{"formula": "GeO4Sn", "sg": "I41md", "xc": "HSE", "calculated band gap [eV]": 3.01}
{"formula": "Mg6SSe5", "sg": "C2/m", "xc": "HSE", "calculated band gap [eV]": 2.79}
{"formula": "KO3Pa", "sg": "Pm-3m", "xc": "HSE", "calculated band gap [eV]": 5.02}
{"formula": "BeCdTe2", "sg": "Pna21", "xc": "HSE", "calculated band gap [eV]": 2.73}
{"formula": "O28Si8WY7", "sg": "P1", "xc": "r²SCAN", "calculated band gap [eV]": 2.23}
{"formula": "AlO9V3", "sg": "C2/c", "xc": "HSE", "calculated band gap [eV]": 3.89}
{"formula": "Ge3LiSbTe5", "sg": "R3m", "xc": "r²SCAN", "calculated band gap [eV]": 0.87}
{"formula": "As2O6Sr", "sg": "P-31m", "xc": "HSE", "calculated band gap [eV]": 5.55}